Calculated properties

r2SCAN+rVV10 predicts that one Mn atom adsorbed on the Au(111) slab with an applied equibiaxial tensile strain of 1.5% has a distance to the nearest Au atom (at the easiest hop's saddle) of 2.51 Å, a height above the clean surface's outermost atom (at the easiest hop's saddle) of 1.79 Å, a Bader charge (at the easiest hop's saddle) of 0.88 e and a magnitude of its Hirshfeld spin moment (at the easiest hop's saddle) of 4.80 μB.